Computed values

YCu2Si (P6_3/mmc) / PBEsol / electronic density of states near the Fermi level (within about 0.2 eV): 0.514 states/eV per atom / Hill-averaged shear modulus G_H: 57.23 GPa / E_Hill: 146.1 GPa / elastic tensor component C11: 219.8 GPa / elastic tensor component C12: 93.10 GPa / elastic tensor component C13: 71.88 GPa
TaAu (Cmcm) / HSE06 / electronic density of states near the Fermi level (within about 0.2 eV): 0.589 states/eV per atom / mean magnitude of the group velocity on the Fermi surface: 5.068 10⁵ m/s / Hill-averaged shear modulus G_H: 51.47 GPa / E_Hill: 142.1 GPa / VRH Poisson's ratio: 0.380 / polycrystalline longitudinal sound velocity: 3.844 km s⁻¹